Simulation summary

Formula, Symmetry, Functional, Lowest Γ-point phonon frequency excluding acoustic modes (imaginary reported as negative) [cm⁻¹]
MnTi₂ZrO₆, R3, PET-OMat-S (machine-learned potential), 147.7